{"formula": "MnP-type WP", "sg": "Pnma", "case": "(101) surface", "xc": "r2SCAN", "remark": "on (101), with the saddle 0.16 eV below the gas", "energy barrier for dissociating gaseous H2O on the surface (r²SCAN) [eV]": 0.00}
{"formula": "B6 Ba2 O6 S6 Sn1", "sg": "R-3", "xc": "r2SCAN", "net magnetization [μB per atom]": 0.00}